Calculated properties

## PbSi7C8 in #216
PBEsol results
lowest zone-center optical phonon frequency (negative if imaginary): 129.5 cm-1
average high-frequency dielectric constant: 8.158
direction-averaged lattice contribution to the thermal conductivity at 300 K: 117.7 W/mK
directionally averaged lattice thermal conductivity at 300 K without isotope scattering: 126.5 W/mK
long-wavelength index of refraction (isotropic average): 2.856
ne − no: 0.000

## ZrPd2Ag in #139
r²SCAN-L results
atomic volume: 17.0 Å^3/atom